Computed values

We ran rev-vdW-DF2 on HfZr₄Se₅Te₅ (space group P3m1, No. 156) (+3% uniaxial deformation along [11̄00]) and found that its density of states within about 0.4 eV of the Fermi energy is 0.294 states/eV per atom, its strain energy E_s is 5.593 meV atom⁻¹ and its stress along the uniaxial loading direction (positive for tension) is 2.190 GPa.